Computed values

GaAs (F-43m), nickel interstitial at the As-core 90-degree Shockley partial, Burgers vector 1/6⟨112⟩, line along ⟨110⟩, glide plane (111), core structure: glide set, with the double-period reconstruction, one defect per 16.0 Å of line
functional: HSE06 on r2SCAN geometries
remark: the same calculation in r2SCAN missed its lab check in Si
binding energy to the dislocation in charge state 0 (positive = attractive): 0.75 eV